- reaction Ru(EtCp)(dmpd)* + O* → Ru(CH3C(CH2)CC(CH2)CH3)(EtCp)* + OH* on Ru(10-11), dmpd: 2,4-dimethylpentadienyl: harmonic transition-state theory on rev-vdW-DF2 (remark: this method missed its lab check on barriers) common logarithm of the rate constant of the forward reaction in s⁻¹ per site, at 200 °C and unit coverages -3.7, common logarithm of the rate constant of the forward reaction in s⁻¹ per site, at 300 °C and unit coverages -0.7, common logarithm of the rate constant of the forward reaction in s⁻¹ per site, at 400 °C and unit coverages 1.4, log10 of the site-normalized backward rate constant in s⁻¹ at unit coverages, 300 °C -23.5
- gas-phase reaction HfCp2Cl2 + cyclo[NHSiH2NHSiH2] → Hf(NHSiH2NHSiH2(cyclo[CHCHCHCHCH]))CpCl2, second reactant: a molecular model of a silazane ring of two Si; surface modeled: silicon nitride: ωB97M-V//ωB97X-D3(BJ) (remark: not checked against measurements; a structure keeps a stray imaginary mode) activation enthalpy ΔH‡ at 298 K for the singlet pathway from isolated reactants 96.6 kJ/mol
- NH$_2$NH* → NH$_2$N* + H* on Hf/N-terminated HfN(100): r2SCAN+rVV10//rev-vdW-DF2 (remark: the same calculation in rev-vdW-DF2 missed its lab check; the program warned about an electronic state) energy barrier for the surface reaction from the adsorbed initial state 1.80 eV
- gas-phase encounter complex of HF and Si(NH$_2$)(OSiH$_3$)$_3$ leading to NH$_3$ and SiF(OSiH$_3$)$_3$, singlet; second reactant: a molecular model of an amino group on oxide; surface modeled: silicon oxynitride: r2SCAN-D4//ωB97X-D3(BJ) (remark: not checked against measurements) H$_{rel}$ (298 K, separated reactants as zero) -47.7 kJ/mol